First-principles data

| Formula | Space group | System | Theory | Iridium quadrupole splitting Δ [mm/s] | Principal component of the electric field gradient at the iridium site [×10²¹ V/m²] | Electric field gradient asymmetry η at the iridium nucleus |
|---|---|---|---|---|---|---|
| Ga₂IrRuY | I4̄m2, no. 119 | iridium-193 Mössbauer spectra | r2SCAN | 4.12 | 26.7 | 0.00 |